DFT results

* Cs2Hg3F8 (C2/m): r²SCAN m_e* 0.70 m_e
* Ag2Al2SnS6 (C2/m): r²SCAN m_e* 0.54 m_e
* Sn2(OH)2Cl6·5H2O (C2/c): r²SCAN+rVV10 m_e* 0.80 m_e
* Cs2SbH (Pnma): r²SCAN+rVV10 m_e* 0.36 m_e
* SrYCuSe3 (Cmcm): r²SCAN m_e* 0.63 m_e
* La3Cu3Sb4 (I-43d): r²SCAN m_e* 0.28 m_e
* Ta2PdS6 (C2/m): HSE06+SOC m_e* 0.46 m_e
* Li3YAc2Se6 (C2/m): r²SCAN+rVV10 m_e* 0.56 m_e
* BiSbS3 (Pnma): r²SCAN+rVV10 m_e* 0.35 m_e
* LuHI2 (P63/mmc): r²SCAN+rVV10 m_e* 0.71 m_e
* CaAl2Si2O7(OH)2·H2O (Cmcm): r²SCAN m_e* 0.47 m_e
* C10H12N2NiO6S2 (P-1): r²SCAN+rVV10 m_e* 7.70 m_e
* FeInAlF6 (C2): r²SCAN+U m_e* 1.80 m_e
* Tl3Ba2PaS6 (C2/m): r²SCAN+rVV10 m_e* 18.00 m_e
* C6H2F4 (P21/c): r²SCAN+rVV10 m_e* 3.10 m_e
* LiCeCuP2 (P3m1): r²SCAN m_e* 15.00 m_e
* MgTi3O6 (R-3): r²SCAN+U m_e* 4.70 m_e
* Fe6O5F7 (P1): r²SCAN+U m_e* 47.00 m_e
* Ba2WO3F4 (Cc): r²SCAN m_e* 2.10 m_e
* KBaTaO4 (I4mm): r²SCAN m_e* 0.48 m_e
* RbNaZrCl6 (P-31c): r²SCAN+rVV10 m_e* 18.00 m_e
* LiMn4O8 (P212121): r²SCAN+U m_e* 4.30 m_e
* Ba2UO4 (Pbam): r²SCAN+U m_e* 0.70 m_e
* C17H13NOS2 (P-1): r²SCAN+rVV10 m_e* 3.40 m_e